First-principles data

Na₂Ba₂UO₂S₄ (P1̄), +3% equibiaxial strain in (001) by DD-r²SCANH => computed Eg^dir 3.280 eV
CI3F (Pnma), on the lattice of CBr3F by r²SCAN+D3(BJ)+SOC => computed Eg^dir 1.556 eV